First-principles data

GGA-PBEsol gives orthorhombic CuNiSn₈ (#21) an incompressibility of 65 GPa. GGA-PBEsol predicts that monoclinic Cd₄S₃Te₃Zn₂ (#5) has an incompressibility of 53 GPa. rigid-ion Morse (force field) gives rhombohedral GeMg₂O₆Si (#146) an incompressibility of 194 GPa. PET-MAD-S 1.6 (machine-learned potential) predicts that Mg8Si3Ge (Pm-3m) has an incompressibility of 60 GPa. SevenNet-l3i5 (machine-learned potential) gives TaNbB4 (Immm) an incompressibility of 297 GPa. SevenNet-0 (machine-learned potential) predicts that monoclinic AlO₈Sr₄Ta (#12) has an incompressibility of 120 GPa. MACE-MPA-0 (machine-learned potential) gives rhombohedral GeRu₄Si₃ (#146) an incompressibility of 171 GPa. r²SCAN gives tetragonal Cd₂OS (#123) an incompressibility of 103 GPa.